Crystal & Case & Theory & Remark & Result \\
\hline
CH$_2$CCHC(ads) on N-precovered Ir(111) with an N areal density of 3.9 × 10^14 cm⁻² & supercell area of 1.03 nm² & RPBE//rev-vdW-DF2 & the same calculation in rev-vdW-DF2 missed its lab check on clean surfaces & E$_{form}$ using CH$_4$ gas and H$_2$ gas as references 5.91 eV; E$_{ads}$ − E$_{ads}$(clean surface), positive if weaker 0.86 eV \\
Cl occupying the oxygen site in a-InGaZnO$_4$ cooled from the melt at 270 K/ps & site average, E$_F$ at the conduction-band edge, referenced to ½Cl$_2$ and ½O$_2$ & HISS & a learned potential made the glass; not checked against measurements & formation energy in charge state +1 2.34 eV \\
a Ga vacancy near the interface of SiO2 on the polar faces of GaN & 3.3 Å into the GaN from interface 1, the Ga face, (0001), of GaN against SiO2, at a site bonded to 4 N, Fermi level at the VBM of GaN, against α-Ga & HISS & one site in one model; a hybrid's energy for a metal is a doubtful reference; not checked against measurements & defect formation energy in charge state 0 7.47 eV; defect formation energy in charge state -1 8.98 eV \\
surface-bound CH$_3$CCH$_3$ on aluminum-terminated Ni$_2$Al$_3$(10$\bar{1}$1) & - & RPBE//rev-vdW-DF2 & the same calculation in rev-vdW-DF2 missed its lab check & E$_{form}$ using CH$_4$ gas and H$_2$ gas as references 2.42 eV \\